formula, symmetry, method, result
Sc3GeC, "Pm-3m, cubic", r²SCAN, reflectance (450 nm) 41 %; reflectance (550 nm) 44 %; reflectance (633 nm) 44 %; reflectance (650 nm) 44 %
VRuRhGe, I-4m2, r²SCAN, colour CIELAB (L*) 81; colour CIELAB (a*) 0.00; colour CIELAB (b*) -3; colour CIELAB (C*) 3
Ce2Ni21B6, "Fm-3m, cubic", r²SCAN, unscreened plasma energy of free electrons 2.58 eV; lowest plasmon 11.32 eV; plasmonic quality −ε1/ε2 at 633 nm 0.17; sunlight absorbed by an opaque piece 40 %; daylight through a 10 nm film 22 %; mean interband ε2 from 800 to 2500 nm 48
Zr6FeSb2, "P-62m, hexagonal", r²SCAN, largest spin moment within a sphere 2.03 μB
FrYTe4, "P4/nbm, tetragonal", r²SCAN+rVV10, field gradient Vzz (Fr) -16.6 ×10²¹ V/m²; field gradient's asymmetry (Fr) 0.00; field gradient Vzz (Y) 2.03 ×10²¹ V/m²; field gradient's asymmetry (Y) 0.00; field gradient Vzz (Te) 71.9 ×10²¹ V/m²; field gradient's asymmetry (Te) 0.19
Ba2VSe3F2, Pnma, r²SCAN, magnetisation 0.059 T
V6O5F19, "P1, triclinic", r²SCAN+U+rVV10, shear modulus 25.6 GPa; Young's modulus 59.9 GPa; Poisson ratio 0.17; density 3.48 g/cm³; hydrostatic bulk modulus 25.4 GPa; universal anisotropy index 1.3
CuZn3W4O16, P2, r²SCAN, calculated band gap 0.7 eV
monoclinic gallium sesquisulfide, "Cc, monoclinic", r²SCAN, bulk over shear modulus 1.42; longitudinal sound speed 4.53 km/s; transverse sound speed 2.73 km/s; mean sound speed 3.02 km/s; Debye temperature 321 K; minimum lattice thermal conductivity 0.71 W/(m K)
Ti5O, "C2/c, monoclinic", r²SCAN, "electrons per atom (filled shells, Ti 3d) 2.9; band centre from the Fermi level (filled shells, Ti 3d) -1.37 eV; electrons per atom (filled shells, O 2p) 4.9; band centre from the Fermi level (filled shells, O 2p) -7.58 eV"
Sr2ZnAsP, "P21/m, monoclinic", r²SCAN, r2SCAN gap without the coupling 0.83 eV
Na2In2GeSe6, "Cc, monoclinic", r²SCAN+rVV10, hole mass (at 3° from [101]) 0.49 m_e; hole mass (at 4° from [10−1]) 8.0 m_e; hole mass (along b) 18 m_e